Computed values

HSE predicts that ordered Rb0.5K0.5TlBr2 in P2/m has a mean Br–neighbor distance (6 nearest neighbors) of 3.399 angstrom.

GGA-PBEsol predicts that TlIn4I4Br in Immm has a mean Br–neighbor distance (6 nearest neighbors) of 3.291 angstrom.

r²SCAN gives Cs6H4IBr in C2/m a mean Br–neighbor distance (6 nearest neighbors) of 3.625 angstrom and a mean I–neighbor distance (6 nearest neighbors) of 3.748 angstrom.

HSE gives ordered K0.5Na0.5InBr2 in P2/m a mean Br–neighbor distance (6 nearest neighbors) of 3.275 angstrom.